First-principles data

When BaBO₃ (P1) is calculated with r2SCAN, the softest optical mode frequency at q = 0 (negative if unstable) is 50.65 1/cm, the mean clamped-ion dielectric constant is 2.793 and the n∞ (orientational average) is 1.671. We ran PBEsol+D3(BJ) on MgCdHg2Te4 (Pm) and found that its volume is 32.5 A^3/atom. We ran BEEF-vdW on Zn3GaN4 (P-43m) and found that its bulk elastic modulus is 130 GPa. We ran rMS-RPBEl on Ag₂Cs₃Cl₂Br₃ (I4/mmm) and found that its formation enthalpy is -1.24 eV/atom. When HfPtSSe3 (P3m1) is calculated with r2SCAN+D3(BJ), the volume is 22.9 A^3/atom. We ran PET-OMat-S (machine-learned potential) on the Hf-Ru-Ir-Al compound HfRuIrAl (F4̄3m) and found that its GH is 109.3 GPa, its Hill-averaged Young's modulus is 279.1 GPa, its elastic constant C11 is 368.6 GPa, its elastic constant C12 is 128.6 GPa, its elastic constant C44 is 102.7 GPa and its νH is 0.277. When ordered LiNbSe₁.₅S₀.₅ (P3m1) (-3% uniaxial strain along [11-20]) is calculated with HSE06, the lattice parameter a is 3.442 Å, the unit cell dimension c is 13.49 Å, the crystal density is 5.727 g/cm³, the average nearest-neighbor distance ⟨dNN⟩ is 2.555 Å, the shortest Nb–X distance (X in the first shell) is 2.489 Å and the distance from Nb to its farthest first-shell neighbor is 2.607 Å. We ran SOGGA on the Zr-Ga compound ZrGa₂ (P6/mmm) (+1.5% shear strain between [0001] and [11-20]) and found that its softest optical mode frequency at q = 0 (negative if unstable) is 45.20 1/cm. When ThTlInF₆ (thorium thallium indium fluoride) (P6̄) is calculated with LDA, the computed band gap Eg is 2.57 eV. We ran PET-OMAD-S (machine-learned potential) on Ag₂CuNbTe₄ (silver copper niobium telluride) (P4̄2m) and found that its softest optical mode frequency at q = 0 (negative if unstable) is 41.46 1/cm, its Tr(κL)/3 at 300 K is 2.473 W/m-K, its 300 K lattice thermal conductivity (LTC) transverse to the c axis is 2.240 W/m-K, its lattice contribution to the c-axis thermal conductivity at 300 K is 2.938 W/m-K and its mean phonon thermal conductivity κph at 300 K, excluding phonon-isotope scattering is 2.490 W/m-K. We ran HSE06 on GaCaPO (P3m1) and found that its computed band gap Eg is 2.65 eV. When ordered Rb₀.₅K₀.₅TlAg₂Te₂ (C2/m) is calculated with SevenNet-l3i5 (machine-learned potential), the bulk elastic modulus is 20 GPa. When In₂GaN₃ (indium gallium nitride) (Imm2) is calculated with r2SCAN+D3(BJ), the computed Eg (direct) is 0.365 eV. We ran PBEsol on Cs₂SrF₄ (cesium strontium fluoride) (I4/mmm) (+0.5% biaxial strain in the (001) plane) (remark: without LO-TO splitting) and found that its highest Γ-point phonon frequency is 348 1/cm. We ran r2SCAN on GaAl₂Sb₃ (gallium aluminum antimonide) (P3m1) (at 2 GPa) and found that its volume is 28.4 A^3/atom. When the Ti-Ni compound TiNi₂ (Fd3̄m) is calculated with HISS+SOC, the νH is 0.339, the polycrystalline longitudinal sound velocity is 6.455 km/s, the transverse acoustic velocity vT in polycrystalline form is 3.187 km/s and the Debye temperature from elastic constants is 464.6 K.